Simulation summary

With HSE06, we obtain for a near-interface carbon interstitial in SiO2/4H-SiC(1-100) (0.6 Å into the amorphous SiO2 layer from interface #2, charge-+2 geometry bonded to 1 C + 1 O, charge--2 geometry bonded to 1 C + 2 Si) (remark: one site in one model; one charge is only metastable; not converged with the cell's size; this method missed its lab check) a thermodynamic charge-state transition energy (-1/-2) measured from the valence band top of 4H-SiC of 3.39 eV, an energy of the 4H-SiC CBM above the -1/-2 transition level of -0.25 eV, a trap energy ET − EV for the -1/-2 transition, with respect to the a-SiO2 valence band of 5.87 eV and a (-1/-2) charge transition level below the CBM of amorphous SiO2 of 1.61 eV.